Simulation summary

| compound | system | functional | remark | cluster binding energy per atom vs. separated adatoms on the surface (positive = bound) [eV] | energy to remove one atom from the cluster as an isolated adatom [eV] | energy per atom relative to the bulk metal [eV] | cluster binding energy per atom with respect to atoms in vacuum (> 0 if bound) [eV] |
|---|---|---|---|---|---|---|---|
| a 5-atom Ni cluster on TiN(111), with a full layer of O in the places of the next N | lowest form found, unreacted with the surface | r2SCAN+rVV10 | this method missed its lab check; an idealized termination | 0.62 | 0.88 | 1.72 | 3.13 |